Computed values

1. K<sub>3</sub>HF<sub>2</sub> (Immm): r²SCAN+D3(BJ)-ATM lowest q = 0 optical phonon frequency ν<sub>opt</sub> (minus sign if imaginary) 107.3 1/cm, average high-frequency dielectric constant 2.150, n<sub>∞</sub> (orientational average) 1.466
2. SnMgSeTe (P63mc): r²SCAN+rVV10 (remark: doubtful) conduction-band effective mass 0.43 m0
3. Zn<sub>7</sub>SeTe<sub>6</sub> (R3m): PBEsol theoretical bandgap 0.73 eV
4. HfAu<sub>3</sub>S<sub>4</sub> (P-43m): PET-OMat-S (machine-learned potential) bulk elastic modulus 31 GPa
5. SnCdSeTe (Pm), on the lattice of SnZnSeTe: PBEsol mean nearest-neighbour distance 2.793 Å, avg. NN distance at the Cd site (3 neighbors) 2.874 Å
6. ordered Zr<sub>0.5</sub>Ti<sub>1.5</sub>N (Imma): PBEsol lowest q = 0 optical phonon frequency ν<sub>opt</sub> (minus sign if imaginary) 69.90 1/cm
7. Ti3Sb (Pm-3n): PET-MAD-S 1.6 (machine-learned potential) enthalpy of formation -0.46 eV per atom
8. wolframite-type NiMoO<sub>4</sub>, under uniaxial strain of +1.2% in the [100] direction: r2SCAN (remark: not the ground state) volume per atom 10.5 A^3/atom